Q: What does DFT-r2SCAN give for a Ga atom (bonded to 4 O at 1.80 to 1.90 Å) (the higher in coupling of 2 such) in amorphous gallium zinc oxide with an atomic Ga:Zn ratio of 1:2 (no defects, quench #1) (remark: such values missed their lab check; a learned potential made the glass; the sign means little, as η is near 1)?
A: The quadrupole interaction constant C_Q of the ⁷¹Ga nucleus is 16.0 MHz and the quadrupole asymmetry parameter η is 0.91.